Computed values

Task: estimate the r2SCAN with semicore states result for an O atom (bonded to 3 Ga at 1.88 to 2.01 Å) in amorphous form of Ga2O3 (defect-free, quenched sample 7) (remark: such values missed their lab check; a learned potential made the glass).
Answer: C_Q(¹⁷O) 4.86 MHz

Task: estimate the ωB97M-V//ωB97X-D3(BJ) result for gaseous CoCl2(thf)⁻ (in loosely held pieces, anion of: dichloro(tetrahydrofuran)cobalt).
Answer: ground state multiplicity M 3